defect complex of an oxygen vacancy and an added nitrogen atom near the a-HfO₂/a-InGaZn₄O₇ heterointerface, 0.2 Å into the a-HfO₂ from interface 1 by hybrid DFT (HSE06) (remark: one site in one model; the passivant doesn't stay bonded at the defect; a nearby site is lower; a lower state of another sort isn't counted; includes a wider rearrangement of the stack; this method missed its lab check) => thermodynamic transition level ε(+5/+4) relative to the valence band maximum of amorphous InGaZn₄O₇ 1.76 eV, thermodynamic transition level ε(+5/+2) relative to the valence band maximum of amorphous InGaZn₄O₇ 1.85 eV